DFT results

Fd-3m Si(110) on F-43m GaP(110) by r2SCAN+rVV10 with HSE06 band edges → hole barrier from Si into GaP 0.352 eV, electron barrier from GaP into Si -0.744 eV [measured: the interface of Si with GaP: valence band offset = 0.8 eV (Si's edge is the higher, no intralayer), conduction band offset = 0.33 eV (GaP's edge is the higher, (110) face, amorphous or crystalline Si on GaP(110), photoemission)]
Cmcm CaSO4 (010) on top of P21/c LaVO4 (001), fit 2 by r2SCAN+rVV10 with HSE06 band edges → hole barrier from CaSO4 into LaVO4 0.00776 eV, electron barrier from LaVO4 into CaSO4 3.11 eV
C2/m Al2O3(100) on R-3m B6O(10-11) by r2SCAN+rVV10 with HSE06 band edges → hole barrier from Al2O3 into B6O -3.20 eV, electron barrier from B6O into Al2O3 0.632 eV
P2/c InNbO4 (010) on top of I-42d CuBS2 (101) by r2SCAN+rVV10 with HSE06 band edges → hole barrier from InNbO4 into CuBS2 -2.64 eV, electron barrier from CuBS2 into InNbO4 -0.506 eV
P63mc GaN (11-20) on top of Cmcm Ta3N5 (110) by r2SCAN+rVV10 with HSE06 band edges → hole barrier from GaN into Ta3N5 0.184 eV, electron barrier from Ta3N5 into GaN 1.15 eV
C2/m Al2O3 (100) on top of Cmcm InVO4 (011) by r2SCAN+rVV10 with HSE06 band edges → hole barrier from Al2O3 into InVO4 1.97 eV, electron barrier from InVO4 into Al2O3 3.96 eV
Fm-3m LiCl (100) on top of P42/nmc HfO2 (100), fit 3 by r2SCAN+rVV10 with HSE06 band edges → hole barrier from LiCl into HfO2 0.299 eV, electron barrier from HfO2 into LiCl 1.89 eV
R-3 CaSnO3 (10-14) on top of P42/mnm SnO2 (100), fit 2 by r2SCAN+rVV10 with HSE06 band edges → hole barrier from CaSnO3 into SnO2 0.363 eV, electron barrier from SnO2 into CaSnO3 2.31 eV
F-43m CdS(110) on P63mc InN(11-20) by r2SCAN+rVV10 with HSE06 band edges → hole barrier from CdS into InN -0.247 eV, electron barrier from InN into CdS 1.18 eV
Fm-3m CaSe (100) on top of R-3m CaCN2 (01-12) by r2SCAN+rVV10 with HSE06 band edges → hole barrier from CaSe into CaCN2 0.897 eV, electron barrier from CaCN2 into CaSe -1.11 eV
Pnma SrCO3 (001) on top of F-43m CdTe (110) by r2SCAN+rVV10 with HSE06 band edges → hole barrier from SrCO3 into CdTe -1.22 eV, electron barrier from CdTe into SrCO3 3.89 eV
P63/mmc BN (0001) on top of P3121 GaPO4 (0001) by r2SCAN+rVV10 with HSE06 band edges → hole barrier from BN into GaPO4 2.42 eV, electron barrier from GaPO4 into BN 1.22 eV
F-43m AlP(110) on F-43m BeTe(110) by r2SCAN+rVV10 with HSE06 band edges → hole barrier from AlP into BeTe -0.958 eV, electron barrier from BeTe into AlP -1.08 eV
Pm-3m KMgF3(100) on I-42m Cu2WS4(001) by r2SCAN+rVV10 with HSE06 band edges → hole barrier from KMgF3 into Cu2WS4 -2.56 eV, electron barrier from Cu2WS4 into KMgF3 4.93 eV
P-3m1 MgI2(0001) on P63/mmc SrIn2P2(0001) by r2SCAN+rVV10 with HSE06 band edges → hole barrier from MgI2 into SrIn2P2 -2.56 eV, electron barrier from SrIn2P2 into MgI2 0.578 eV
Fm-3m NaBr (110) on top of F-43m InP (110), fit 2 by r2SCAN+rVV10 with HSE06 band edges → hole barrier from NaBr into InP -2.24 eV, electron barrier from InP into NaBr 1.72 eV
Fm-3m BaF2 (110) on top of Imma SiB3 (100), fit 2 by r2SCAN+rVV10 with HSE06 band edges → hole barrier from BaF2 into SiB3 -5.41 eV, electron barrier from SiB3 into BaF2 1.23 eV
F-43m ZnTe (110) on top of R-3m RbHoSe2 (10-14) by r2SCAN+rVV10 with HSE06 band edges (remark: 4f levels left out) → hole barrier from ZnTe into RbHoSe2 0.501 eV, electron barrier from RbHoSe2 into ZnTe -0.0292 eV
P42/nmc HfO2 (001) on top of Fm-3m CaS (100) by r2SCAN+rVV10 with HSE06 band edges → hole barrier from HfO2 into CaS -2.99 eV, electron barrier from CaS into HfO2 -0.0817 eV
Fm-3m KF (100) on top of P21 HfZrO4 (001) [ferroelectric hafnia (100)] by r2SCAN+rVV10 with HSE06 band edges → hole barrier from KF into HfZrO4 -1.88 eV, electron barrier from HfZrO4 into KF 0.804 eV
Fm-3m NaF (100) on top of Pnma SrZnO2 (101) by r2SCAN+rVV10 with HSE06 band edges → hole barrier from NaF into SrZnO2 -3.14 eV, electron barrier from SrZnO2 into NaF 1.84 eV
C2/m HgCdO2 (11-1) on top of P3221 SiO2 (01-11) by r2SCAN+rVV10 with HSE06 band edges → hole barrier from HgCdO2 into SiO2 2.17 eV, electron barrier from SiO2 into HgCdO2 -3.84 eV
F-43m ZnTe (111)A on top of P3121 Se (10-10), fit 2 by r2SCAN+rVV10 with HSE06 band edges → hole barrier from ZnTe into Se 0.911 eV, electron barrier from Se into ZnTe 1.37 eV
Fm-3m PbS(110) on I-42d CuInSe2(110) by r2SCAN+rVV10 with HSE06 band edges → hole barrier from PbS into CuInSe2 0.205 eV, electron barrier from CuInSe2 into PbS -0.0929 eV
Fm-3m KBr (100) on top of Fm-3m LiH (100) by r2SCAN+rVV10 with HSE06 band edges → hole barrier from KBr into LiH -1.29 eV, electron barrier from LiH into KBr 0.263 eV
Fm-3m BaSe (100) on top of Fd-3m Si (111) by r2SCAN+rVV10 with HSE06 band edges → hole barrier from BaSe into Si -1.66 eV, electron barrier from Si into BaSe -0.108 eV
P-6m2 GaSe (0001) on top of Cmcm BaPdS2 (110) by r2SCAN+rVV10 with HSE06 band edges → hole barrier from GaSe into BaPdS2 -0.951 eV, electron barrier from BaPdS2 into GaSe -0.373 eV
Fm-3m YN (100) on top of P2/c ScTaO4 (010) by r2SCAN+rVV10 with HSE06 band edges → hole barrier from YN into ScTaO4 2.82 eV, electron barrier from ScTaO4 into YN -1.91 eV
P21/c Ba2TiO4 (001) on top of Imma SiB3 (110) by r2SCAN+rVV10 with HSE06 band edges → hole barrier from Ba2TiO4 into SiB3 -3.20 eV, electron barrier from SiB3 into Ba2TiO4 0.375 eV
P63mc PbI2 (0001) [4H polytype] on top of P63/mmc WSe2 (0001) by r2SCAN+rVV10 with HSE06 band edges → hole barrier from PbI2 into WSe2 -1.35 eV, electron barrier from WSe2 into PbI2 -0.563 eV
P42/mnm TiO2 (100) on top of F-43m GaN (100) by r2SCAN+rVV10 with HSE06 band edges → hole barrier from TiO2 into GaN -0.236 eV, electron barrier from GaN into TiO2 0.134 eV [measured: the interface of GaN with TiO2: valence band offset = 0.09 eV (GaN's edge is the higher, oxidised Ti film, XPS), conduction band offset = 0.34 eV (GaN's edge is the higher, oxidised Ti film, XPS)]
Fm-3m AgBr (100) on top of P63/mmc CuScO2 (11-20) by r2SCAN+rVV10 with HSE06 band edges → hole barrier from AgBr into CuScO2 -0.193 eV, electron barrier from CuScO2 into AgBr -1.90 eV